Computed values

RPBE//rev-vdW-DF2 gives CCCHCHCC on Al/Ni-terminated NiAl(110) (remark: the same calculation in rev-vdW-DF2 missed its lab check) an E_form using CH4 gas and H2 gas as references of 10.67 eV. optB88-vdW//r²SCAN+rVV10 predicts that the reaction TaCl5 → TaCl4* + Cl* at a full inhibitor layer of aniline (bound by aniline → C6H6N* + ½ H2; 5.4 per nm²) on bare copper(111) (1.48 nm² cell) (remark: not checked against measurements; a surface atom is drawn up, over an unknown barrier; from a constrained structure, not a true saddle; its electronic state is in doubt) has a ΔE_TS (vs. separated reactants) of 1.87 eV, a ΔE‡ (from the adsorbed state) of 2.40 eV and a change in transition-state energy due to the inhibitor (inhibited − uninhibited, most favorable site on each) of 2.64 eV. DLPNO-CCSD(T)/CBS//B3LYP-D4 plus ωB97M-V/SMD solvation predicts that the aqueous cleavage of the Si-N bond of Si(NH2)3-N(SiH3)2 (a cluster model of silicon nitride) by HF (3 further explicit waters, etchant at 1 mol/L, associative path) (remark: this method missed its lab check; the change with temperature is unreliable; probably overstates the barrier, as another protonated group would leave first; ωB97M-V's Si-N barriers are far below those from measured etch rates) has a log₁₀(k_TST/s⁻¹) per bond (80 °C, [etchant] = 1 M) of 1.0. LAK with a full core hole on r²SCAN geometries gives an O atom (neighbours In at 2.10 Å (which has 6 O), In at 2.12 Å (5 O), In at 2.14 Å (6 O)) in a-InGaZnO (In:Ga:Zn = 3:1:1) (defect-free, quenched sample 3, 1 eV broadening, energy scale calibrated to ZnO's measured peak) (remark: not checked against measurements; a learned potential made the glass) an O K-edge absorption intensity at the top of peak 1 of 2 (as a cross section) of 1.13 Mb and an O K-edge absorption cross section at the 2nd of 2 peaks of 0.70 Mb. optB88-vdW//rev-vdW-DF2 predicts that HN(CH3)2 on Si/Ti-terminated Ti5Si3(0001) (remark: the same calculation in rev-vdW-DF2 missed its lab check; the program warned about an electronic state) has an adsorption energy (negative values indicate binding) of -1.46 eV and a formation energy taking CH4(g), NH3(g) and H2(g) as reference states of 0.41 eV. harmonic transition-state theory on r²SCAN+rVV10//rev-vdW-DF2 predicts that hydrogen loss from adsorbed SiH3Cl (SiH3Cl* → SiH2Cl* + H*) on the Si/Ti-terminated C54-TiSi2(131) slab with bulk axes a < b < c (remark: the same calculation in rev-vdW-DF2 missed its lab check on barriers; it probably has a faster way to split) has a log10(k_1/s⁻¹), forward step, T = 200 °C of 13.0, a log10(k_1/s⁻¹), forward step, T = 300 °C of 13.1, a log10(k_1/s⁻¹), forward step, T = 400 °C of 13.1, a log10 of the reverse rate coefficient in s⁻¹ per surface site at 300 °C, for unit coverages of the reacting species of 9.8 and a log10 of the reactive sticking coefficient at 300 °C of 0.0. HSE06 on r²SCAN geometries predicts that an O atom (bonded to 2 Ga and 1 Zn at 1.85 to 2.03 Å) in a-InGaZnO (In:Ga:Zn = 1:3:2) (defect-free, quenched sample 7) (remark: such values missed their lab check; a learned potential made the glass; the sign means little, as η is near 1) has a ¹⁷O NMR quadrupolar coupling parameter C_Q of 5.21 MHz. r²SCAN+rVV10//rev-vdW-DF2 predicts that the reaction Ti(NH2)CpCl2* → Ti(NH2)CpCl* + Cl* on N/Ti-terminated TiN(100) (remark: the same calculation in rev-vdW-DF2 missed its lab check) has a transition-state energy relative to the adsorbed reactant of 0.15 eV. a collision-limit estimate on r²SCAN-D4//PBE0-D3(BJ) gives the gas-phase reaction GaF3(PH3) → GaF3 + PH3 (remark: not checked against measurements) a log10 k_∞ (s⁻¹), upper bound, 200 °C of 6.9, a log10 k_∞ (s⁻¹), upper bound, 300 °C of 8.6 and a log10 k_∞ (s⁻¹), upper bound, 400 °C of 9.9. ωB97M-V//ωB97X-D3(BJ) predicts that the reactant complex for gas-phase abstraction from MoCl4 by SiH3 to give MoCl3 and SiH3Cl (quartet) (remark: not checked against measurements) has an enthalpy at 298 K with respect to the infinitely separated reactants of -58.8 kJ/mol. HSE06 gives a peroxide defect formed by hole self-trapping (charge state +2) in amorphous In-Ga-Zn-O (In:Ga:Zn = 1:4:1) (remark: a learned potential made the glass; not checked against measurements, and a related check on crystals missed) an inter-site SD of the +2/0 charge transition level (CTL) for sites at the top of the VB of 0.19 eV and a site-to-site spread (1σ) in the +2/0 transition level above E_v for sites at the top of the valence band of 0.21 eV. r²SCAN on r²SCAN+rVV10 geometries predicts that the reaction Si-O + H2O → Si-OH + H-O of one molecule with one Si-O bond in Si36F8O68 model of FSG (SiOF) containing 7 atom % F (at the bond with the lowest transition state found) (remark: barely checked against measurements; the glass is a bond-switching model; probably about 0.2 eV too low, to judge by coupled cluster on molecules) has a reaction barrier measured from the molecule's most stable state beside the bond of 0.87 eV. ωB97M-V/SMD//B3LYP-D4 predicts that the third transition state in the aqueous cleavage of the Si-O bond of Si(OH)3-OSiH3 (a cluster model of SiO2) by HF with acetic acid (3 further explicit waters, etchant at 1 mol/L, its parts already together, associative path; at this point: 2 H transfers) has a Wiberg bond order between the central Si and the leaving O of 0.46, an IAO net charge q(Si) of the central atom of 1.92 e and an IAO-derived partial atomic charge on the O being displaced of -0.94 e. G0W0@r²SCAN + r²SCAN relaxation energies gives interstitial Zn in orthorhombic silicon carbodiimide nitride (Si2CN4) in No. 41 (remark: a lower state may be missing; the host's gap may be too narrow; not converged with the cell's size; not checked against measurements) a trap level E_t − E_v (+2/0) of 3.35 eV. rev-vdW-DF2 gives CH3 on Al-terminated γ-TiAl(110) a closest C(ads)–Al(surf) contact of 2.00 angstrom and an internal C-H bond length of the adsorbate of 1.10 angstrom. scalar-relativistic MP2 predicts that the V + Ru system (two neutral atoms in free space) (lowest electronic state found, head-on collision, by centre-of-mass energy) (remark: not checked against measurements) has an internuclear separation at closest approach for E = 100 eV of 0.988 angstrom, an internuclear separation at closest approach for E = 300 eV of 0.794 angstrom, an internuclear separation at closest approach for E = 1000 eV of 0.592 angstrom and an internuclear separation at closest approach for E = 3000 eV of 0.4088 angstrom. RPBE//rev-vdW-DF2 gives the reaction CH2CHCH* → CHCHCH* + H* on Al/Ir-terminated IrAl(110) (remark: not checked against measurements) a reaction energy at infinite separation of the adsorbed species of -0.44 eV. rev-vdW-DF2 gives splitting of chemisorbed MoF4 into adsorbed MoF3 and a fluorine adatom on Si-terminated MoSi2(112) with the tetragonal structure (remark: the saddle is mainly another motion than the bond's breaking) a Mo-F separation at the saddle point for the dissociating bond of 2.27 angstrom, a transition-state imaginary-mode wavenumber with immobile slab atoms, sign dropped of 123 cm⁻¹, a net atomic Bader charges summed over the adsorbate in the transition state of -1.33 e and a ΔE_ZPE‡ for the forward reaction of -0.01 eV. r²SCAN-D4//ωB97X-D3(BJ) gives gaseous TaFCl⁻ (triplet, anion of: chlorofluorotantalum) (remark: the singlet is spin-contaminated, so the true gap is probably about twice this; a ground state's spin is unsure) an E(singlet) − E(triplet) of -0.11 eV. PBE0-D3(BJ) predicts that the gas-phase reaction InMeF2 → InMeF + F (remark: not checked against measurements) has a bond dissociation enthalpy at 298 K of 450.3 kJ/mol and a molar reaction entropy Δ_rS_m at 298 K and 1 bar of 149 J/(mol K). harmonic transition-state theory on r²SCAN+rVV10//rev-vdW-DF2 gives the decomposition step of surface-bound cyclic C(CH2CH3)CH2CH2CH2CH to cyclic C(CH2CH3)CH2CH2CHCH plus adsorbed H on Co(0001) (remark: the same calculation in rev-vdW-DF2 missed its lab check on barriers) a log10(k_1/s⁻¹), forward step, T = 200 °C of 8.8, a log10(k_1/s⁻¹), forward step, T = 300 °C of 9.5, a log10(k_1/s⁻¹), forward step, T = 400 °C of 10.1, a log10 of the reverse rate coefficient in s⁻¹ per surface site at 300 °C, for unit coverages of the reacting species of 7.6 and a log10 of the reactive sticking coefficient at 300 °C of 0.0. r²SCAN+rVV10 gives one Bi atom on free-standing monolayer 1H-MoSe2 with a vacancy of one Mo and three of its Se neighbours (cut from the upper face) (where it lands from below) (remark: this method missed its lab check) a height relative to the layer mid-plane (negative below) of -2.18 angstrom. B3LYP-D4/C-PCM predicts that the aqueous cleavage of the Si-N bond of Si(NH2)2-NH in the ring Si(NH2)2NH(SiH2NH) (a cluster model of silicon nitride) by OH⁻ (3 further explicit waters, etchant at 1 mol/L, associative path) (remark: this method missed its lab check; ωB97M-V's Si-N barriers are far below those from measured etch rates) has a free energy difference at 25 °C between the two points that fix the ωB97M-V barrier (upper minus lower) of 61.2 kJ/mol. r²SCAN ΔSCF on r²SCAN+rVV10 geometries predicts that a surface In atom (bonded to 4 O, and to Cl of the adsorbate; 0.8 Å below the adsorbate-free surface's top heavy atom) beside the adsorbed product of the step HfCl4 → HfCl3* + Cl* on clean bixbyite In2O3(111) surface (coverage 0.56 per nm²) (remark: its lab check passed, but had no case like this; its calibration, in a metal, may not carry over; the product may have lower forms) has an In 3d5/2 core-level binding energy (CLBE, from the surface's pre-adsorption vacuum level, aligned to one measured peak) of 449.74 eV. HSE06 ΔSCF on r²SCAN+rVV10 geometries gives a surface O atom (bonded to 2 Si, and to La of the adsorbate; 1.7 Å below the adsorbate-free surface's top heavy atom) beside the adsorbed product of the step La-O-H* + HfCl4 → La-O-HfCl3* + HCl (earlier: LaCp3 binds at O-H and loses Cp as CpH, then H2O replaces the grafted group's Cp with OH, releasing CpH (twice)) on α-cristobalite SiO2(101) slab with single (Q3) silanols at a coverage of 4.9 nm⁻² (coverage 0.61 per nm²) (remark: its lab check passed, but had no case like this; the product may have lower forms) an O 1s core-level binding energy (CLBE, from the surface's pre-adsorption vacuum level, aligned to one measured peak) of 538.26 eV and a XPS chemical shift of O 1s from the substrate component of 0.30 eV. HSE06 gives Si on Ga's site next to interstitial O in InGaZnO4 in P2/m (with its cations ordered, in its lowest form at each charge) (remark: not checked against measurements) a ΔE_form at ε_vol = -1.5% (hydrostatic), q = +1, E_F at VBM of 92 meV, a ΔE_form at ε_vol = +1.5% (hydrostatic), q = +1, E_F at VBM of -85 meV, a formation enthalpy change of the defect in charge state +1 with -2% equibiaxial strain in the (001) plane, Fermi energy at the valence-band edge of -162 meV, a formation enthalpy change of the defect in charge state +1 with +2% equibiaxial strain in the (001) plane, Fermi energy at the valence-band edge of 120 meV, a ΔE_f (q = +1, E_F = E_VBM) at -1% strain under uniaxial stress along [100] of 18 meV and a ΔE_f (q = +1, E_F = E_VBM) at +1% strain under uniaxial stress along [100] of -20 meV. r²SCAN+rVV10 gives Si-substituted Pca2₁ ZrO2, 6.25% of cation sites (clamped to the polar phase's (001) plane at -3% biaxial strain, in its own lowest orientation, one quasi-random Zr30Si2O64 cell) an effective coordination number around Si of 4.8, an average length of bonds to Si of 1.732 angstrom, an effective coordination number around Zr of 6.4, an average length of bonds to Zr of 2.127 angstrom, an effective coordination number around O of 3.0 and an average length of bonds to O of 2.079 angstrom. transition-state theory with Eckart tunneling on PW6B95-D3(BJ)//ωB97X-D3(BJ) gives the gas-phase ligand-exchange reaction SiH(CH3)3 + Zn(C2H5)2 → Si(CH2CH3)(CH3)3 + ZnH(C2H5) (remark: not checked against measurements) a log10 of the bimolecular rate constant in cm³/(molecule·s) at 100 °C (high-pressure limit) of -35.2, a log10 of the bimolecular rate constant in cm³/(molecule·s) at 200 °C (high-pressure limit) of -31.1, a log10 of the bimolecular rate constant in cm³/(molecule·s) at 300 °C (high-pressure limit) of -28.3 and a log10 of the bimolecular rate constant in cm³/(molecule·s) at 400 °C (high-pressure limit) of -26.4. r²SCAN+rVV10//rev-vdW-DF2 gives the Al(CH3)I2* fragmentation step giving AlI2* + CH3* on an Al3Sc(111) slab with an Al/Sc mixed termination (remark: the same calculation in rev-vdW-DF2 missed its lab check) a transition-state energy relative to the adsorbed reactant of 0.97 eV and a saddle-point energy with respect to the gaseous reactant of -1.29 eV. scalar-relativistic r²SCAN predicts that an isolated pair of neutral Cs and Bi atoms (lowest electronic state found, positive if the Bi end is positive) has a net electric dipole at a pair distance of 1.5 Å of -4.97 D, a net electric dipole at a pair distance of 1.6 Å of -5.19 D, a net electric dipole at a pair distance of 1.8 Å of -5.51 D, a net electric dipole at a pair distance of 2 Å of -5.81 D, a net electric dipole at a pair distance of 2.2 Å of -6.21 D and a net electric dipole at a pair distance of 2.4 Å of -6.74 D. PBEsol (partly with r²SCAN force constants) + T-matrix and Boltzmann transport gives substitutional H on the C site in 3C-silicon carbide in No. 216 (neutral, 1 unpaired electron, H relaxed off the site, 1e20 defects/cm³) (remark: the same calculation in r2SCAN missed its lab check; leaves out scattering by the defect's spin or reorientation; may not be converged in the phonon mesh; from a small supercell, whose images affect the defect strongly) a κ_L (300 K, boundary MFP 20 nm) of 26.6 W/(m K), a κ_L (300 K, boundary MFP 100 nm) of 51.5 W/(m K) and a κ_L (300 K, boundary MFP 1000 nm) of 80.5 W/(m K). r²SCAN molecular dynamics predicts that the recoil ejection of Se from the surface of MoSe2 monolayer (kick along the outward normal to the Se atom, which has 3 Se-Mo bonds to the surface and is outermost, 1.51 nm² cell at 0 K) (remark: not checked against measurements; from the kinematics of one elastic head-on hit from behind, so not a sputtering threshold) has a min. He ion impact energy for threshold recoil of 33.0 eV, a min. Ne ion impact energy for threshold recoil of 9.35 eV, a min. Ar ion impact energy for threshold recoil of 6.79 eV, a min. Kr ion impact energy for threshold recoil of 6.07 eV, a min. Xe ion impact energy for threshold recoil of 6.46 eV and a minimum electron kinetic energy needed to reach the recoil threshold of 185 keV.